First-principles data

Within r2SCAN+rVV10, orthorhombic AlBr2F (space group No. 71) is found to have a mean atomic volume of 20.8 Å³ per atom.
Within r2SCAN, ThGe (space group Fm-3m) is found to have a D_calc of 8.95 g/cc, a formation energy ΔE_cp relative to the most competing phases of -157 meV atom⁻¹, a cohesion energy of 5.82 eV per atom and a Fermi-level density of states of 0.24 per eV per atom. In the lab, it shows a density of 9.15 g/cm³ (NaCl type, pycnometry).
monoclinic Sr(ClO2)2 (space group No. 8) was studied in r2SCAN, where its theoretical bandgap energy equals 2.65 eV.
tetragonal Nb9O21(PO4) (space group No. 82) was studied in r2SCAN (remark: without LO-TO splitting), where its ω_max(Γ) equals 1082 1/cm.